DFT results

r2SCAN meta-GGA predicts that W_Ti-doped TiO2 anatase (I41/amd) at 3.12% Ti-site occupancy (9.1×10^20 cm^-3) (periodic dopants in charge state q = 0, undoped lattice parameters from r2SCAN, w/o SOC) (remark: the same calculation in HSE06 missed its lab check) has an optical effective mass m*_opt from rigidly filling the undoped host's conduction band with as many electrons of 1.11 mₑ and a rigid-band unscreened plasma energy of the pristine host at equal electron density of 1.51 eV.
TASK on r²SCAN geometries gives AlAs (F-43m) with Te on 1.56% of the As sites (3.4×10²⁰ cm⁻³) (periodic array of neutral dopants, at the undoped r2SCAN lattice, no spin-orbit coupling) (remark: the same calculation in HSE06 missed its lab check) an optical effective mass m*_opt from rigidly filling the undoped host's conduction band with as many electrons of 0.361 mₑ and a rigid-band unscreened plasma energy of the pristine host at equal electron density of 1.14 eV.
TASK on r²SCAN geometries predicts that InAlP2 in the P-4m2 structure with 6.25% substitution of Al by Mg (6.8×10²⁰ cm⁻³) (ordered alloy, neutral dopants in a periodic supercell, undoped r2SCAN lattice parameters, without SOC) (remark: the same calculation in HSE06 missed its lab check) has an optical mass of the pristine host at the same hole density with compensating jellium of 0.651 mₑ and an unscreened plasmon energy of the undoped host at matched hole density in a homogeneous neutralizing background of 1.20 eV.
TASK on r²SCAN geometries gives AlP (F-43m) with Zn on 6.25% of the Al sites (1.5×10²¹ cm⁻³) (periodic array of neutral dopants, at the undoped r2SCAN lattice, no spin-orbit coupling) (remark: the same calculation in HSE06 missed its lab check) a conductivity effective mass of the undoped host with the same number of holes in the rigid-band model of 0.653 mₑ and an unscreened plasma frequency ħω_p (rigid-band model of the undoped host, same hole density) of 1.79 eV.
LAK on r²SCAN geometries gives bulk AlSb (F-43m) in which 1.56% of the aluminum sites are occupied by beryllium (impurity density 2.7×10²⁰ cm⁻³) (periodically arranged neutral impurities, cell dimensions from r2SCAN+rVV10 for the undoped crystal, no spin-orbit interaction) (remark: the same calculation in HSE06 missed its lab check) a conductivity effective mass of the undoped host with the same number of holes in the rigid-band model of 0.405 mₑ and an unscreened plasma frequency ħω_p (rigid-band model of the undoped host, same hole density) of 0.954 eV.
HSE06 on r²SCAN geometries gives Se-substituted 3C-SiC (F-43m) at a doping level of 3.0×10²¹ atoms/cm³ (6.25% of C lattice positions) (periodic dopants in charge state q = 0, undoped lattice parameters from r2SCAN, w/o SOC) (remark: this method missed its lab check) an optical effective mass m*_opt from rigidly filling the undoped host's conduction band with as many electrons of 0.452 mₑ and a rigid-band unscreened plasma energy of the pristine host at equal electron density of 4.29 eV.